Computed values

| Formula | Symmetry | Case | Functional | Remark | Result |
|---|---|---|---|---|---|
| Ge11Si5 | Cm | neutral Si vacancy (site 3 of 5), 48-atom cell, Ge-rich | r2SCAN | doubtful | E_form 2.97 eV |
| Mg₃CdZn₂S₆ | Cm, no. 8 | Al-on-Mg substitution (site 1 of 3), on 1 of 9 sublattice sites | LDA | doubtful: it includes the strain energy of another functional's geometry | ΔE_sub 2.07 eV |